ScSb2S4Br [C2/m] was studied in r2SCAN, where its cell parameter a equals 12.75 Å, its b lattice parameter equals 3.756 Å, its lattice constant c equals 9.463 Å, its ρ equals 4.158 g cm⁻³, its mean nearest-neighbour (NN) spacing equals 2.655 Å and its ∠(a, c) of the conventional cell equals 118.9 degrees.